Computed values

amorphous In-Zn oxide (In:Zn = 2:1), O atom (bonded to 3 In and 1 Zn at 2.01 to 2.25 Å), defect-free, quenched sample 7 / HSE06 on r²SCAN geometries (remark: such values missed their lab check; a learned potential made the glass) / C_Q(¹⁷O) 2.69 MHz
amorphous In-Ga-Zn-O (In:Ga:Zn = 1:2:1), O atom (bonded to 2 In and 1 Ga; 2.56 Å from the defect) at an O vacancy (charge 0; the missing O was bonded to 1 In and 2 Ga; nearest metals Ga at 1.5 Å, Ga at 1.6 Å, In at 2.3 Å, Zn at 2.9 Å and Zn at 2.9 Å) / r2SCAN (remark: such values missed their lab check; a learned potential made the glass) / C_Q(¹⁷O) 6.77 MHz / η<sub>Q</sub> 0.34